Calculated properties

compound  space group  method  remark  result
rhombohedral BiAlO3  R3c  DFT-PBEsol  -  shear modulus (VRH average) 81.96 GPa; VRH Young's modulus 206.1 GPa; elastic stiffness coefficient c11 308.6 GPa; elastic stiffness coefficient c12 121.9 GPa; elastic stiffness coefficient c13 52.46 GPa
TiRhCuSn  F-43m  PET-OMat-S (machine-learned potential)  doubtful: the cell is unstable against strain in DFT  shear modulus (VRH average) 26.62 GPa; VRH Young's modulus 75.39 GPa; elastic stiffness coefficient c11 157.7 GPa; elastic stiffness coefficient c12 145.6 GPa; elastic stiffness coefficient c44 62.81 GPa; isotropic Poisson ratio (VRH) 0.416